DFT results

Formula, Symmetry, Functional, γ_surf [J m-2]
(11-22) N6TiZr5 surface, P63/mcm, r²SCAN, 2.07